Calculated properties

Compound & Method & Result \\
\hline
AlInAs$_{2}$ (112) [zincblende (110)] on top of WS$_{2}$ (0001) & r²SCAN+rVV10 with HSE06 band edges & VBM of AlInAs$_{2}$ relative to WS$_{2}$ 0.104 eV; CBM of AlInAs$_{2}$ relative to WS$_{2}$ -0.00182 eV \\
P-62m CaP(10-10) on P-43m Cu3VSe4(110) & r²SCAN+rVV10 with HSE06 band edges & VBM of CaP relative to Cu$_{3}$VSe$_{4}$ 1.11 eV; CBM of CaP relative to Cu$_{3}$VSe$_{4}$ 0.440 eV \\